First-principles data

compound  symmetry  functional  absorption cross section per unit volume of a small sphere in water from 400 to 700 nm [μm²/μm³]  absorption cross section per unit volume of a small sphere in water from 700 to 1350 nm [μm²/μm³]
Sc6AsTe3S2  C2/m  r2SCAN meta-GGA  18  11